Bi on Si's site next to In on Si's site in diamond cubic Si (Fd-3m) (charge 0, atom: Bi with 3 Si at 2.60 Å and 1 In at 2.79 Å, part of the defect) was studied in HSE06 ΔSCF on r2SCAN geometries (remark: such values missed their lab check, which had only other elements; one k-point can split like atoms by about 0.3 eV; the frozen core may make Bi's shifts too large), where its core-level Bi 4f binding-energy shift (relative to Bi on Si's site at charge +1) equals -0.69 eV.
Within HSE06 ΔSCF on r2SCAN geometries, an In–Bi defect pair (InGe–BiGe) in germanium (at the measured lattice, charge 0, atom: Bi with 3 Ge at 2.67 Å and 1 In at 2.81 Å, part of the defect) (remark: such values missed their lab check, which had only other elements; one k-point can split like atoms by about 0.3 eV; the frozen core may make Bi's shifts too large) is found to have a core-level Bi 4f binding-energy shift (relative to Bi on Ge's site at charge +1) of -0.52 eV.